tetragonal In$_2$P$_3$N$_7$ [P$\bar{4}$2$_1$m] by DD-RSH-CAM with spin-orbit coupling -> computed DD-RSH-CAM minimum direct gap minus fundamental gap 0.53 eV
tetragonal WScBaKO$_6$ [P4/nmm] by r2SCAN -> compression modulus 156 GPa